With PBE0, we obtain for triclinic Ge6TeSe3S2 in P1 (remark: doubtful: it includes the strain energy of another functional's geometry) a Ge6TeSe5–Ge6TeS5 mixing energy (Cm endmembers as reference) of -0.183 meV atom⁻¹.